Simulation summary

RuPtAl<sub>4</sub> (R-3m) by r2SCAN meta-GGA → density of electronic states g(E) within roughly 0.4 eV on either side of the Fermi level 0.428 states/eV per atom
W<sub>2</sub>Ag<sub>2</sub>CuAl<sub>3</sub> (P4mm), vanadium dopant on a W site (next to 4 Ag, 4 Al and 4 Cu), 1 out of 8 by DFT (PBEsol) → density of electronic states g(E) within roughly 0.4 eV on either side of the Fermi level 0.610 states/eV per atom, DOS spin polarization near E<sub>F</sub> 0.16 %, total magnetization of the cell 1.969 Bohr magnetons, maximum local spin moment 1.806 Bohr magnetons